First-principles data

At the DFT (PBE) level, low quartz (silicon(IV) oxide) shows an energy difference ΔE with respect to the P6322 phase of 4.49 meV per atom.